## ZnBi in Pbca, orthorhombic, (001)-oriented surface, d_slab = 8.3 Å
r2SCAN+D3(BJ) results
electron affinity χ: 3.96 eV

## InP, (110)-oriented slab, ~8 Å thick, outermost P replaced by N
r²SCAN results
electron affinity χ: 4.75 eV

## Ag9Ga2Sn in P-3m1, trigonal
r²SCAN results
cell volume per atom: 17.6 A^3/atom

## GeSiN2O in P2_1, monoclinic, (100)-oriented surface, d_slab = 9.6 Å
HSE06@PBE results
IP: 7.73 eV

## Ag2InGaTe4 in I-4, tetragonal, point defect Sn_Ga, 1 out of 4
LDA results
lattice parameter a: 6.353 Å
c: 12.35 Å
doped-site bond distance d_avg, averaged over the 4 nearest neighbours: 2.863 Å
ΔV/V (per-atom volumes): 2.168 %

## ordered CdSe0.5Te0.5 in P3m1, trigonal, (11-20)-oriented surface, d_slab = 11.3 Å
HSEsol results
calculated E_g^dir: 1.936 eV

## SnGe3Si2N8 in Pm, Al substituting for Ge (site 3 of 3), 1 in 6
GGA-PBEsol results
remark: doubtful
net spin magnetic moment per cell: 0.267 μB
maximum site-projected spin moment: 0.082 μB

## Ag, (001)-oriented surface, d_slab = 8.3 Å
GGA-PBEsol results
DOS within ~0.2 eV of E_F: 0.279 states/eV per atom

## Ge5Si in Imm2, orthorhombic, (010)-oriented surface, 6.1 Å layer with hydrogen surface passivation
r²SCAN results
γ (relative to bulk and molecular H2): 0.335 J/m2

## AgAl6 in C2/m, monoclinic, point defect Pb_Al (next to 2 Ag and 10 Al), 4.17% Pb doping
GGA-PBEsol results
DOS within ~0.4 eV of E_F: 0.379 states/eV per atom

## layered LiCoO2 in R-3m, rhombohedral, point defect H_i⁰, 28 atoms per supercell
GGA-PBEsol results
largest displacement of a host atom: 0.278 Å

## ordered Si0.75Ge0.25O2 in P1, triclinic
r2SCAN+D3(BJ)-ATM results
static relative permittivity: 3.5

## Mo3SeS5, point defect Br_S (site 1 of 3) in a sheet, 20% Br doping
GGA-PBEsol results
vertical distance between the top and bottom atoms: 3.441 Å
doped-site bond distance d_avg, averaged over the 3 nearest neighbours: 2.642 Å
per-atom area change ΔA/A_0: 0.621 %

## L12 Au3Ag in Pm-3m, (111) surface, 4.7 Å film
GGA-PBEsol results
remark: doubtful
workfunction: 5.29 eV

## K2CaC2O6 in R-3m, Al substituting for C, 12.5% Al
AM05 results
remark: doubtful: the moment doesn't fit the electron count, so bands are partly filled on this k-mesh
net spin magnetic moment per cell: 0.609 μB
maximum site-projected spin moment: 0.084 μB

## W2Mo2S5Se3 in Pm, monoclinic, point defect S_Mo⁰ (next to 5 S and 1 Se), 24-atom simulation cell, with respect to the elemental phases
SevenNet-0+D3(BJ) (machine-learned potential) results
E_f: 4.43 eV